Compound, Symmetry, System, Theory, Remark, Result, observed
GeSi2N4, R3m, at 4 GPa, TPSS, -, hole mass (harmonic mean over directions) 0.860 m_e, -
GaIn3Se3S, P3m1, -1.5% biaxial strain in the (0001) plane, LDA, -, "hole mass (harmonic mean over directions) 0.170 m_e; energy relative to the unstrained cell 3.453 meV/atom; mean in-plane stress, positive in tension -1.440 GPa", -
InAsO4, P3_121, -, PBEsol, doubtful, hole mass (harmonic mean over directions) 5.774 m_e, -
wurtzite MgTe, -, "+1.5% biaxial strain in the (0001) plane, other dimensions held", PBE, -, "hole mass (harmonic mean over directions) 0.406 m_e; energy relative to the unstrained cell 3.599 meV/atom; mean in-plane stress, positive in tension 1.111 GPa", -
BiNaTe2, I4_1/amd, -, r2SCAN, doubtful, hole mass (harmonic mean over directions) 0.723 m_e, -
InZn2LiTe4, I-42m, at 0.5 GPa, r2SCAN, -, hole mass (harmonic mean over directions) 0.299 m_e, -
Al2GaIn4P7, R3m, +3% uniaxial strain along [11-20], PBE, -, "hole mass (harmonic mean over directions) 0.184 m_e; energy relative to the unstrained cell 6.148 meV/atom; uniaxial stress, positive in tension 2.728 GPa", -
WMo3S8, -, "sheet, +4.5% uniaxial strain along a shortest lattice vector, other dimensions held", PBEsol, -, "hole mass (harmonic mean over directions) 2.176 m_e; energy relative to the unstrained cell 22.40 meV/atom; uniaxial stress, positive in tension 5.445 N/m", -
Cd6SSe2Te3, P3m1, -, r2SCAN, -, hole mass (harmonic mean over directions) 0.252 m_e, -
MgCdZnTe3, P3m1, -, r2SCAN, -, hole mass (harmonic mean over directions) 0.286 m_e; shear modulus (Hill average) 16.20 GPa; Young's modulus (Hill average) 43.00 GPa; elastic constant C11 65.86 GPa; elastic constant C12 29.37 GPa, -
MoW2S4Se2, -, two-dimensional crystal, PBEsol, -, hole mass (harmonic mean over directions) 0.488 m_e, -
Al2PSb, P3m1, -1% uniaxial strain along [11-20], MS2, -, hole mass (harmonic mean over directions) 0.296 m_e, -
AlSi2NbO8, I-4m2, -, RPBE, -, hole mass (harmonic mean over directions) 1.934 m_e, -
ilmenite SnCdO3, -, -1.5% uniaxial strain along [0001], LDA, doubtful, hole mass (harmonic mean over directions) 2.545 m_e, -
MoWO6, Cmm2, +1.5% uniaxial strain along [001], PBE, doubtful, hole mass (harmonic mean over directions) 1.664 m_e, -
NbPb2AlO6, Pmm2, on the lattice of ScPb2NbO6, PBE, -, hole mass (harmonic mean over directions) 0.750 m_e, -
ScLuSi2O7, C2, +1.2% biaxial strain in the (100) plane, r2SCAN, -, "hole mass (harmonic mean over directions) 2.930 m_e; energy relative to the unstrained cell 2.479 meV/atom; mean in-plane stress, positive in tension 2.782 GPa", -
chalcopyrite AlCuS2, -, -, PBE, -, hole mass (harmonic mean over directions) 0.726 m_e, "hole mass = 1.1 m_e (single crystal, heavy holes, topmost valence band V1, from exciton translation mass 1.0-1.3, exciton reflectivity analysis)"
La3Au3As4, I-43d, -, r2SCAN, -, hole mass (harmonic mean over directions) 1.237 m_e, -
Hf2TeSeS2, -, "two-dimensional crystal, +1.5% biaxial strain in its plane", PBEsol, -, "hole mass (harmonic mean over directions) 0.204 m_e; energy relative to the unstrained cell 4.094 meV/atom; mean in-plane stress, positive in tension 1.194 N/m", -
Al2GaInO6, Cm, -0.5% biaxial strain in the (001) plane, PBE, -, "hole mass (harmonic mean over directions) 4.678 m_e; energy relative to the unstrained cell 0.498 meV/atom; mean in-plane stress, positive in tension -1.153 GPa", -
MgZnSSe, P3m1, -, PBEsol, -, hole mass (harmonic mean over directions) 0.345 m_e, -
rosiaite-type CaSb2O6, -, "+2.4% biaxial strain in the (10-10) plane, other dimensions held", PBEsol, -, "hole mass (harmonic mean over directions) 3.498 m_e; energy relative to the unstrained cell 10.17 meV/atom; mean in-plane stress, positive in tension 4.903 GPa", -
NbAsO5, P4/nmm, -, RPBE, doubtful, hole mass (harmonic mean over directions) 2.122 m_e, -